Computed values

Q: What does DFT-r2SCAN give for an In atom (bonded to 6 O; to 7 O without the defect; 2.93 Å from the defect) at interstitial H (charge -1; as a hydroxyl; nearest metals Zn at 2.4 Å, In at 2.6 Å, In at 2.6 Å, In at 2.7 Å and In at 2.9 Å) in amorphous In-Zn mixed oxide with a molar In-to-Zn ratio of 5:1 (remark: such values missed their lab check, which had only other elements; a learned potential made the glass; metals trap two of the electrons, and in HSE06 such forms are almost never as stable as charge +1; includes a lasting rearrangement of the glass)?
A: The ¹¹⁵In nuclear quadrupole coupling constant (C_Q) is 185 MHz and the EFG asymmetry parameter η is 0.68.

Q: What does r²SCAN+rVV10//rev-vdW-DF2 give for HCOOH(ads) → COOH(ads) + H(ads) on Mo(110) at a (CH3)3CN precoverage of 1.7 nm⁻² (supercell area of 1.75 nm²) (remark: the same calculation in rev-vdW-DF2 missed its lab check on clean surfaces' barriers)?
A: The activation energy from the adsorbed reactant is 0.34 eV and the reverse reaction barrier with respect to separately adsorbed products is 0.94 eV.

Q: What does DFT (LDA) give for Ce-substituted perovskite BaTiO3 (1 Ce on Ti sites per 8 formula units) (fully optimized at 0 GPa, space group R3m, pseudocubic axes chosen so that a ≤ b ≤ c) (remark: not checked against measurements)?
A: The lattice parameter a is 4.016 Å, the b-axis length is 4.016 Å, the c-axis length is 4.016 Å, the volume per formula unit is 64.79 Å3, the ⟨B–X–B⟩ angle (B = octahedral cation, X = bridging anion) is 171.5 degrees and the maximum deviation of the cell angles from 90° is 0.2 degrees.

Q: What does ωB97M-V//r²SCAN+rVV10 give for a neutral P atom on As's site in InAs (111)B (clean, 2x2 reconstruction) (1.92 nm² supercell) (remark: r2SCAN+rVV10 missed its lab check)?
A: The E_seg, L5 → adatom position (negative if favorable) is 0.12 eV, the segregation energy from the fifth atomic layer to a top-layer site that bears an adatom (negative if favourable) is 0.03 eV, the segregation energy from the fifth atomic plane to a 3-fold site in the topmost plane (negative means favourable) is 0.17 eV and the segregation energy from the fifth to the third atomic layer (negative if favorable) is -0.07 eV.

Task: estimate the LC-ωPBE-D3(BJ)/SMD//B3LYP-D4 result for the reaction in which HF2⁻, accompanied by NH4⁺, splits the Si–N bond of the silicon nitride model fragment Si(NHSiH3)F2-NHSiH3 in an aqueous medium (microsolvated by 3 additional H2O, c(preassociated etchant) = 1 mol/L, competing associative path, not the lowest path found) (remark: this method missed its lab check; ωB97M-V's Si-N barriers are far below those from measured etch rates).
Answer: Gibbs free energy barrier at 25 °C (largest rise from the reactants or any preceding minimum) 37.8 kJ/mol

Task: estimate the r²SCAN + transition-state theory with r²SCAN vibrations result for the silicon vacancy on the silicon-terminated (101) face of MoSi2 (C11b) (unreconstructed surface, lowest-energy termination) (remark: this method missed its lab check on pure metals' adatoms; this ideal face wouldn't be stable in equilibrium; may not be converged with the cell's size).
Answer: log10 of the surface diffusion coefficient for mass transport times layer thickness, δD_s in cm³/s, at 100 °C along [010] for the stoichiometric crystal -45.6, log10 of the surface diffusion coefficient for mass transport times layer thickness, δD_s in cm³/s, at 300 °C along [010] for the stoichiometric crystal -32.8 and log10 of the surface diffusion coefficient for mass transport times layer thickness, δD_s in cm³/s, at 400 °C along [010] for the stoichiometric crystal -29.2

Task: estimate the r²SCAN ΔSCF result for an O atom (neighbours Ga at 1.82 Å (which has 4 O), Ga at 1.85 Å (4 O), In at 2.30 Å (4 O); 3.62 Å from the defect) at an O vacancy (charge 0; the missing O was bonded to 1 In and 3 Ga; nearest metals Ga at 1.4 Å, In at 2.0 Å, Ga at 2.3 Å, Ga at 2.6 Å and Ga at 3.5 Å) in amorphous In-Ga-Zn oxide (In:Ga:Zn = 1:2:1) (remark: not checked against measurements; a learned potential made the glass).
Answer: O 1s chemical shift in binding energy, referenced to the average of all O sites in the defect-free film -0.15 eV

Q: What does RPBE+D4 give for copper at the coincidence interface joining Mo(110) to a graphene bilayer (one solute atom in 1.12 nm², cells matched 16:22 at the surfaces, in-plane twist 6.2°, graphene strains -0.1% and -2.6%) (remark: not checked against measurements; an idealized interface, with no sites tried inside the graphene; its dispersion energy is unsure; its electronic state is unsure)?
A: The lowest segregation energy, referenced to a substitutional site in bulk Mo (negative values favour segregation) is -0.78 eV.

Q: What does DFT-r2SCAN give for an Ru atom dissolved interstitially in amorphous Y2O3 (in charge state +3, EF = (E_VBM + E_CBM)/2, averaged over the most favourable site per cell) (remark: not checked against measurements; a learned potential made the glass; the glass settled further in some cells)?
A: The solution energy referenced to bulk Ru is 2.95 eV and the E_sol (ref. free Ru atom) is -3.32 eV.

Q: What does DFT-r2SCAN give for the recoil ejection of Si from the surface of reconstructed amorphous SiO2 with OH (kick along the outward normal to the Si atom and not to its ligands, which has 4 Si-O bonds to the surface or its ligands and lies 2.57 Å below the highest atom, 1.45 nm² cell at 0 K) (remark: a learned potential made the glass; on a coarse k-mesh that may miss the band edges)?
A: The computed slab Eg before the momentum kick is 6.51 eV.

Task: estimate the ωB97M-V/SMD//B3LYP-D4 result for the aqueous oxidation of the Si-As bond of SiF3-AsH2 (a cluster model of arsenic-doped silicon) by peracetic acid (stepwise oxidation mechanism, 3 additional explicit waters, etchant concentration 1 mol/L) (remark: this method missed its lab check).
Answer: electronic energy of the reactant complex relative to the isolated reactants -24.7 kJ/mol, E_elec rel. to isolated reactants (TS1, Si-O formation/H transfer) -15.4 kJ/mol, ΔE_elec of the intermediate (adduct) vs. separated reactants -32.1 kJ/mol, electronic energy of transition state 2 with respect to the isolated reactants, As-O formation, Si-As cleavage, O-O cleavage and H transfer 9.2 kJ/mol and ΔE_elec of the product complex vs. separated reactants -448.0 kJ/mol

Q: What does ωB97M-V/SMD//B3LYP-D4 give for the first transition state for Si–O bond cleavage in Si(OSiH3)(OH)2-OSiH3 (SiO2 cluster model) by H3PO4 in water (6 further explicit waters, etchant at 1 mol/L, associative path; at this point: Si-O forms)?
A: The bond order (Wiberg) of the Si–O linkage to the departing fragment is 0.67, the intrinsic atomic orbital (IAO) charge on the Si center is 1.90 e, the partial charge on the leaving oxygen from intrinsic atomic orbital analysis is -1.01 e and the Wiberg index of the developing Si···O bond is 0.21.

Q: What does HSE06//r²SCAN+rVV10 give for the removal of one surface atom as AlF3(g) on AlN(10-10) with one OH on each top Al and one H on each top N, after adsorption of 8.6 HF per nm² (0.93 nm² supercell) (remark: not checked against measurements; a rebuilt layer, which a real surface needn't reach; an upper bound; the starting surface has a lower form)?
A: The ΔE_removal at the most favorable site found, with any ligands drawn from the surface is 3.38 eV.

Q: What does DFT-HSE06 give for a defect pair of nitrogen substituting for oxygen and nitrogen substituting for oxygen (NO–NO) in anatase O2Ti (charge +1, spin 1/2, about Cs symmetry, nucleus: N with 1 N at 1.31 Å and 3 Ti at 2.05 to 2.23 Å, part of the defect and with the most spin) (remark: this charge is never the stable one)?
A: The spin-up minus spin-down p occupation in the atom's PAW sphere is 0.236 electrons.

Q: What does LAK on r²SCAN geometries give for the O atom (of those within 4 Å) whose 1s level changes most at interstitial H (charge -1) in amorphous InGaZnO_x (In/Ga/Zn molar ratio 5/1/3) (remark: such values missed their lab check; a learned potential made the glass; some sites include a lasting rearrangement of the glass; most sites probably have a lower form)?
A: The ¹⁷O C_Q magnitude (mean of 24 sites) is 3.04 MHz, the lower end of the range of ¹⁷O C_Q magnitudes across 24 sites is 0.74 MHz, the 24-site maximum of the magnitude of C_Q = eQV_zz/h for O-17 is 5.37 MHz, the ¹⁷O NQCC (C_Q) magnitude scatter (1σ, N = 24 sites) is 1.38 MHz, the mean absolute nuclear quadrupole coupling constant C_Q of oxygen-17 across the 3 sites bonded to 2 indium and 1 zinc neighbours is 4.36 MHz and the mean absolute nuclear quadrupole coupling constant C_Q of oxygen-17 across the 5 sites bonded to 2 indium and 2 zinc neighbours is 2.06 MHz.

Task: estimate the RPBE//rev-vdW-DF2 result for the reaction Al(CH3)2Cl* → Al(CH3)2* + Cl* on Al/Ni-terminated NiAl(110) precovered with 22.4 Ni per nm² (0.94 nm² cell) (remark: the surface itself rearranges; the program warned about an electronic state; the layer rearranges into a higher form than its reference, and a lower one may exist).
Answer: activation energy from the adsorbed reactant 0.80 eV

Q: What does DFT-HSE06 give for a defect pair of silver substituting for zinc and nitrogen substituting for oxygen (AgZn–NO) in wurtzite OZn (No. 186) (charge +2, spin 1, about Cs symmetry, nucleus: O with 4 Zn at 1.90 to 2.01 Å, 2.86 Å from the atom with the most spin, mean of 2 alike)?
A: The spin-up minus spin-down p occupation in the atom's PAW sphere is 0.015 electrons.

Task: estimate the ωB97X-D3(BJ) result for the transition state for gas-phase oxidative addition of H2O to Ir(CH2CHCH2)(CO)2 to give IrH(CH2CHCH2)(OH)(CO)2 (reaction path with 2S+1 = 1).
Answer: modulus of the imaginary frequency ω‡ 1280 cm^-1 and Σq_Hirshfeld (atoms of reactant 1) 0.11 e

Q: What does RPBE ΔSCF on r²SCAN+rVV10 geometries give for a surface Ta atom (bonded to 10 Ta, and to O and Ru of the adsorbate; 0.1 Å above the adsorbate-free surface's top heavy atom) beside reacted RuO4 (split into ORu (on Ta) and 3 × O (on Ta)) on bare Ta(110) (coverage 0.81 per nm²) (remark: its lab check passed, but had no case like this; other products may be lower)?
A: The binding energy of the Ta 4f7/2 photoemission line (zero at the Fermi level, calibrated using one measured line) is 22.38 eV and the Ta 4f7/2 binding energy shift relative to the substrate peak is 0.82 eV.

Task: estimate the DFT-HSE06 result for an O vacancy in amorphous In-W-Zn oxide (In:W:Zn = 3:1:2) (mean over 3 sites with 3 In + 1 Zn around the O site) (remark: a learned potential made the glass; not checked against measurements; the RPA puts such levels lower in energy; single trapped electrons weren't searched, and may be lower in hybrids; some of its traps are shallow in r2SCAN, and may ionise in a larger cell; at some sites another trap is over 1 eV lower).
Answer: charge-state transition level (2+/0) under the CBM 0.28 eV and +2/0 defect level depth below the conduction band edge (positive = below EC), after any hop to a lower-energy site in each charge state 0.09 eV

Task: estimate the RPBE//r²SCAN+rVV10 result for the etch step (*GeCl)(*Si)2SiCl + H(g) → Si-H-Si, with the radical bridging the two atoms whose bond has parted (H• breaking the Si-Si back bond) on Si0.5Ge0.5(100)-2×1 capped with one Cl per dimer atom (Si site with starting neighbours Cl 2.05 Å, Si 2.35 Å, Si 2.36 Å, Ge 2.47 Å, cell area 1.22 nm²) (remark: not checked against measurements; one random arrangement of the alloy).
Answer: E_ads of the reactant prior to reaction (more negative = stronger binding) 0.10 eV

Task: estimate the r²SCAN on r²SCAN+rVV10 geometries result for a surface Cu atom (bonded to 8 Cu, and to O of the adsorbate; 0.1 Å above the adsorbate-free surface's top heavy atom; one of 2 alike) beside intact adsorbed hexafluoroacetylacetone (enol) on bare Cu(100) (coverage 0.99 per nm²).
Answer: atoms-in-molecules (AIM) charge on Cu in the ground state 0.19 e, Bader charge of Cu with the core hole (hole charge included) 0.68 e and difference between the highest and lowest initial-state Cu 2p3/2 shifts of like atoms 0.09 eV

Task: estimate the optB88-vdW//rev-vdW-DF2 result for Al(N(CH3)2)I2* → AlI2* + N(CH3)2* on the Al-terminated D0_23-ZrAl3(110) surface (remark: this method puts whole depositions too far uphill).
Answer: reaction energy at infinite separation of the adsorbed species -0.12 eV

Q: What does DFT-r2SCAN give for C bound to the Si vacancy in RhSi (No. 62) (C in 5-fold Rh coordination) (remark: not checked against measurements)?
A: The interstitial C–vacancy binding energy without zero-point correction (positive = attractive) is 2.06 eV and the E_bind(C_i–vacancy) incl. ZPE (attraction positive) is 2.11 eV.